DFT results

* VNi2P2 (P-3m1): DFT-r2SCAN mean spins by Hirshfeld partitioning (V) 1.23 μB
* Ag3Au2Zn2 (Immm), 197Au Mössbauer spectrum: DFT-r2SCAN quadrupole splitting (QS) at the Au site -0.92 mm/s, Au-site Vzz -7.79 ×10²¹ V/m², Au quadrupolar asymmetry parameter ηQ 0.86
* CuAu-ordered GaSb0.5As0.5, point defect Sb_{i}, in the growth that favours it most: r²SCAN+rVV10 with HSE06 band edges formation energy E_f of the defect with charge +1 for a Fermi level at the top of the valence band 2.72 eV, formation energy E_f of the defect with charge 0 for a Fermi level at the top of the valence band 3.05 eV, formation energy E_f of the defect with charge -1 for a Fermi level at the top of the valence band 3.41 eV
* Ga1 Ge1 Ir4 Zn2 (P4/mmm), 193Ir Mössbauer spectrum: DFT-r2SCAN quadrupole splitting (QS) at the Ir site -0.45 mm/s, Ir-site Vzz -2.63 ×10²¹ V/m², Ir quadrupolar asymmetry parameter ηQ 0.79
* Hf2 Mg1 O5 (Cmcm), conduction electrons: HSE06 + spin-orbit coupling (PF/τ)_max (300 K) 6.4 ×10¹⁰ W/(m K² s), (PF/τ)_max (600 K) 18 ×10¹⁰ W/(m K² s)
* Au1 Zn1 Zr4 (P4/mmm), 197Au Mössbauer spectrum: DFT-r2SCAN quadrupole splitting (QS) at the Au site -2.25 mm/s, Au-site Vzz -21.2 ×10²¹ V/m², Au quadrupolar asymmetry parameter ηQ 0.00
* Ni1 Pd1 Pt2 (P4/mmm): r²SCAN + spin-orbit coupling mL(Ni) with spins along the c direction 0.036 Bohr magnetons, mL(Pd) with spins along the c direction -0.001 Bohr magnetons, mL(Pt) with spins along the c direction 0.081 Bohr magnetons, Ni orbital magnetic moment (spin quantization axis along a) 0.017 Bohr magnetons, Pd orbital magnetic moment (spin quantization axis along a) -0.018 Bohr magnetons
* Bi1 Cs1 F6 Rb1 (P-31c): DFT-HSE06 calculated direct gap Eg^dir 1.58 eV, calculated band gap in the presence of spin-orbit coupling 1.57 eV
* Ga2 Mn1 Ti2 (P4/mbm): DFT-r2SCAN Curie point temperature 636 K
* rhombohedral LaAlO3, (H_{i}–Va_{O}) defect complex: DFT-r2SCAN (remark: the atom fills the vacancy) E(1+/3+) - E_VBM 0.97 eV
* Co1 Ir3 (Pmmm): r²SCAN + spin-orbit coupling mL(Co) with spins along the c direction 0.076 Bohr magnetons
* C12H18 (P-1): r²SCAN+rVV10 and r²SCAN m_pol (holes) 2.0 m_0
* Cu1 Ir2 Mg6 (P-3m1), 193Ir Mössbauer spectrum: DFT-r2SCAN quadrupole splitting (QS) at the Ir site -0.53 mm/s, Ir-site Vzz -3.47 ×10²¹ V/m², Ir quadrupolar asymmetry parameter ηQ 0.00
* Ti6InAl5 (Immm): DFT-r2SCAN Curie–Weiss temperature -33 K
* Al7 Au3 Sm1 (R-3c), 197Au Mössbauer spectrum: DFT-r2SCAN quadrupole splitting (QS) at the Au site -0.74 mm/s, Au-site Vzz -6.24 ×10²¹ V/m², Au quadrupolar asymmetry parameter ηQ 0.83
* Ag2 Si1 Sr8 (Cm): DFT-r2SCAN net spin moment 0.0 μB per atom